First-principles data

Compound & Space group & Case & Theory & Remark & Result \\
\hline
W(110) with 3.5 Cl per nm² on its terrace & - & etch step *WO2 + *Cl → WO2Cl(g) (the W is an adatom, and takes Cl from the terrace), 1.13 nm² cell & r2SCAN+rVV10 & not checked against measurements; a higher saddle may lie on the way; the open-shell product is less sure & highest overall barrier between any state and a later state, with the desorption step counted 6.20 eV \\
bare Ir(111) slab & - & adsorbed product of the step TiCl3* → TiCl2* + Cl* (earlier: TiCl4 dissociates at its bond to Cl), θ = 0.98 nm⁻² & r2SCAN on r2SCAN+rVV10 geometries & the product may have lower forms & WF after adsorption 5.34 eV \\
O diffusing along the (10$\bar{1}$3)[1$\bar{2}$10] STGB of hcp Ru & - & - & r2SCAN & this method missed its lab check & relative energy of substitutional O, referenced to the most stable O state there 0.42 eV; excess energy of O on an interstitial site over the most favorable O configuration there 0.00 eV \\
substitutional N on the O site in amorphous In-Ga-O (In:Ga = 1:5) & - & at an O site with original bond lengths of 1.87 and 1.89 Å (Ga–O) and 2.13 Å (In–O) & DD-PBE0 & a learned potential made the glass; not checked against measurements, and a related check on crystals missed; one site in one model & incorporation energy of ½N$_{2}$ into the O vacancy (initial charge 0, final charge -1, Fermi energy at the CBM, negative if exothermic) -1.34 eV \\
HF/α-MoO$_{3}$(010) adsorption system (7.0 molecules nm⁻², initially clean surface) & - & reaction HF(g) → HF(surface, split or whole), A = 1.29 nm² per surface cell & RPBE//r2SCAN+rVV10 & not checked against measurements; a rebuilt layer, which a real surface needn't reach; the slab may be too thin & average reaction energy from zero to this coverage -0.28 eV; average reaction energy from 5.4 per nm² to this coverage -0.49 eV \\
Os & P6$_{3}$/mmc & free-standing 0.46 nm diameter [0001] nanowire, 5 atoms per unit cell, T = 300 K, transport along the wire axis & r2SCAN & not checked against measurements; the relaxation wasn't fully converged; magnetic here, unlike the bulk, perhaps spuriously; functionals differ widely on its moments; a lower magnetic state may have been missed & ballistic conductance G$_{b}$ 3.99 G₀; Sharvin conductance per unit area 1.90 ×10¹⁵ S/m²; area-normalized ballistic conductance relative to bulk 1.32; ratio of electrical conductivity to that of the bulk for a common constant relaxation time 0.976; majority-spin fraction of the ballistic conductance 62 % \\
isolated H⁰–Ba⁰ atom pair & - & lowest-energy state found, classical scattering from the repulsive branch, Ba incident on H at rest, as a function of laboratory energy & scalar-relativistic r2SCAN & not checked against measurements & nuclear stopping cross section at 13724 eV 278 eV Å²; nuclear stopping cross section at 41171 eV 374 eV Å²; nuclear stopping cross section at 137237 eV 445 eV Å²; nuclear stopping cross section at 411711 eV 434 eV Å² \\
splitting of Si(OSiH$_{3}$)(SiH$_{3}$)$_{2}$-SiH$_{3}$ (a cluster standing in for silicon buried under its native oxide film) at its Si-Si bond by OH⁻ dissolved in water & - & plus 3 explicit H2O, etchant conc. 1 M, proceeding associatively & r2SCAN-D4/SMD//B3LYP-D4 & this method missed its lab check & Gibbs free energy of the reactant complex relative to the separated reactants at 25 °C 33.6 kJ mol⁻¹; Gibbs free energy at 25 °C of adduct intermediate Int1 referenced to the infinitely separated reactants 19.8 kJ mol⁻¹; Gibbs free energy of TS2 (Si–Si bond cleavage) relative to the separated reactants at 25 °C 36.7 kJ mol⁻¹; relative Gibbs energy ΔG of INT2 (bond cleaved, incoming group bound to the central atom, 25 °C, separated reactants as zero) 12.0 kJ mol⁻¹; G(product complex) − G(separated reactants) at 25 °C -97.3 kJ mol⁻¹ \\
ZnO (P63mc) with Si on 6.25% of the Zn sites (2.6×10²¹ cm⁻³) & - & periodic array of neutral dopants, at the undoped r2SCAN lattice, no spin-orbit coupling & r2SCAN & the same calculation in HSE06 missed its lab check & theoretical energy gap change of the dopant-free host with an equal number of excess electrons in a homogeneous neutralizing background -0.115 eV; absorption-edge upshift ΔE (undoped host + jellium, same electron concentration n) 2.667 eV; electron effective mass from the plasma frequency (undoped host in jellium, same n) 0.705 m_e; bare plasma energy of the jellium-doped host at the same electron density 3.22 eV \\
NH$_{2}$ on an amorphous Al$_{2}$O$_{3}$ film surface with [OH] = 7.2 nm⁻² & - & intact molecule, surface coverage 0.90 nm^-2 & rev-vdW-DF2//r2SCAN+rVV10 & not checked against measurements; one small patch, and a learned potential made the glass; the surface is metastable, as it has a lower form & adsorption energy (negative if bound) -1.06 eV \\
formation of Co(acac)* and CH$_{3}$C(O)CHC(CH$_{2}$)O* from the adsorbed acetylacetonato complex Co(CH$_{3}$C(O)CHC(CH$_{2}$)O)(acac) on Co(0001) & - & acac: acetylacetonate & optB88-vdW//rev-vdW-DF2 & the same calculation in rev-vdW-DF2 missed its lab check; no saddle, and the path may rise further & proposed-path barrier height above the adsorbed initial state 0.84 eV \\
Ta(CH3O)5* → Ta(CH3O)4* + CH3O* on Si-terminated TaSi2(10-12) & - & - & harmonic transition-state theory on r2SCAN+rVV10//rev-vdW-DF2 & the same calculation in rev-vdW-DF2 missed its lab check on barriers & lg(k$_{fwd}$/s⁻¹) at 200 °C 11.9; lg(k$_{fwd}$/s⁻¹) at 300 °C 11.9; lg(k$_{fwd}$/s⁻¹) at 400 °C 11.9; log10 k$_{b}$ (s⁻¹ per site, unit coverages) at 300 °C 2.5; reactive sticking coefficient at 300 °C (log10) 0.0 \\
polar orthorhombic (Pca21) Hf$_{0.5}$Zr$_{0.5}$O$_{2}$ with Ni on 6.25% of the cation sites and compensating vacancies on 3.12% of the O sites & - & fully relaxed, single Hf$_{15}$Zr$_{15}$Ni$_{2}$O$_{62}$ SQS & PBEsol & not checked against measurements & a 5.220 Å; b 5.031 Å; lattice parameter c 5.068 Å \\
amorphous oxide with a metal composition of In:Ga:Zn = 4:2:3 & - & O atom (bonded to 2 In, 1 Ga and 1 Zn; 3.98 Å from the defect) at interstitial H (charge -1; as H on metal; nearest metals In at 1.9 Å, In at 2.1 Å, In at 3.0 Å, Zn at 3.3 Å and Ga at 3.6 Å) & r2SCAN & such values missed their lab check; a learned potential made the glass; usually not the lowest form at this charge & nuclear quadrupole coupling constant C_Q of ¹⁷O -2.66 MHz; electric-field-gradient (EFG) asymmetry η 0.81 \\
process CHF$_{2}$OCH$_{3}$(g) + e⁻ → CHF$_{2}$OCH$_{2}$(g) + H⁺(g) + 2e⁻ & - & parent molecule: difluoromethyl methyl ether & PBE0-D3(BJ)//ωB97X-D3(BJ) & - & reaction threshold energy from thermochemistry at 0 K 17.72 eV \\
layered hexagonal phase of GaN with a lanthanum cation fraction of 33.3%, constrained to stay flat & - & 0% biaxial strain relative to the wurtzite phase's (0001) plane, one Ga$_{32}$La$_{16}$N$_{48}$ SQS cell & r2SCAN & not checked against measurements & relative energy with respect to the wurtzite film 284.6 meV per formula unit \\